Calculated properties

When the (100) surface of Ca2Au2Zn (space group P4/mbm) (7.3 Å film) is calculated with r2SCAN, the electron work function is 2.75 eV.